First-principles data

We ran r2SCAN on B5N4P (I-4) (+2.4% uniaxial deformation along [001], cell otherwise fixed) and found that its calculated Eg is 3.35 eV.
When CsRbLi2SnSe4 (P2) is calculated with LDA, the calculated Eg is 1.43 eV.
When rock-salt ScSe (Fm-3m) ((001) plane strained biaxially by -1%) is calculated with GW (G₀W₀@PBEsol), the calculated Eg is 0.00 eV.
We ran GW (G₀W₀@HSE06) on AlGa3SnAs2Se (Cm) and found that its calculated Eg is 1.37 eV.
We ran r2SCAN+rVV10 on HfTaCu (P4/mmm) and found that its calculated Eg is 0.00 eV.
When Hf2Zr3Zn (P4/mmm) is calculated with rVV10, the calculated Eg is 0.00 eV.
When Y2Si2O7 (P21/m) is calculated with DD-RSH-CAM, the calculated Eg is 9.15 eV.
We ran DD-RSH-CAM on HgAl2Se2 (C2/m) and found that its calculated Eg is 1.74 eV.
We ran r2SCAN+rVV10 on BaIrSiO6 (P312) (+2% uniaxial deformation along [11-20], cell otherwise fixed) and found that its calculated Eg is 0.00 eV.
When Nb2P3 (P-6m2) is calculated with PBEsol, the calculated Eg is 0.00 eV.
When GeAs2Te4 (R-3m) is calculated with LDA (VWN), the calculated Eg is 0.23 eV.
We ran HSE06 on Mg3CaO4 (Pmmm) and found that its calculated Eg is 5.71 eV.